{"formula": "alpha-zirconium monosilicide", "case": "substitutional Nb impurity at the Zr site (Nb_Zr), under -0.75% of biaxial strain in the (010) plane, 12.5% Nb", "xc": "GGA-PBE", "near-Fermi-level density of states (DOS, window half-width ≈ 0.4 eV) [states/eV per atom]": 0.348}
{"formula": "PtCdGa", "sg": "F-43m", "xc": "GGA-PBEsol", "near-Fermi-level density of states (DOS, window half-width ≈ 0.4 eV) [states/eV per atom]": 0.411}
{"formula": "Ti2VC3", "sg": "Immm", "xc": "GGA-PBEsol", "near-Fermi-level density of states (DOS, window half-width ≈ 0.4 eV) [states/eV per atom]": 0.318, "orientationally averaged unscreened plasma frequency [eV]": 4.657, "(ρλ)_avg over directions [10⁻¹⁶ Ω m²]": 11.34, "alloy formation enthalpy from the Fm-3m parent compounds TiC and VC [meV per atom]": -4.583}
{"formula": "Heusler MnFe2Al", "sg": "Fm-3m", "case": "neutral Fe antisite on the Mn site (Fe_Mn), 32-atom cell", "xc": "GGA-PBE", "near-Fermi-level density of states (DOS, window half-width ≈ 0.4 eV) [states/eV per atom]": 0.887, "spin polarization near the Fermi level [%]": 69.07, "net spin magnetic moment per cell [μ_B]": 17.13, "highest spin magnetic moment among all atomic sites [μ_B]": 2.356}